CuAu-ordered In₀.₅Ga₀.₅P was studied in BSE on r²SCAN, where its P K-edge linear dichroism equals 0.06 Mb and its E_CBM − E_peak for the first P K-edge XANES peak (BSE) equals -0.9 eV. Within r²SCAN+rVV10, the (011) surface of lithium vanadium pyrophosphate (LiVP₂O₇) (P2₁) (remark: may be polar) is found to have a surface formation energy of 0.9 J/m^2. dinickel nitride (Ni₂N) (P4/mmm) was studied in phonons alone in r²SCAN, at 300 K, where its conduction-electron mean free path at room temperature calculated with r2SCAN plus any correction for spin-orbit interaction equals 2.6 nm and its resistivity due to phonon scattering at room temperature, calculated with the r2SCAN functional and any correction for spin-orbit interaction equals 33.89 μΩ cm. CaLu2O4 (Cmcm) was studied in DFT-r2SCAN, where its Raman shift of the strongest line above 50 cm⁻¹ equals 377 cm⁻¹, its absolute Raman efficiency of the dominant line at wavenumbers greater than 50 cm⁻¹ equals 35.1 10⁻⁹ per cm and steradian, its Raman efficiency summed over all non-longitudinal modes above 50 cm⁻¹ equals 110.6 10⁻⁹ per cm and steradian, its area of the most intense Raman band as a percentage of the total spectral area equals 32 % and its maximum zone-center phonon frequency without the nonanalytic correction equals 625 cm⁻¹.